First-principles data

When K1 Li1 Te1 (P4/nmm) is calculated with HSE06, the formation energy is -1.21 eV/atom. When Li1 Lu1 P2 Zn1 (P3m1) is calculated with HSE06, the formation energy is -1.05 eV/atom.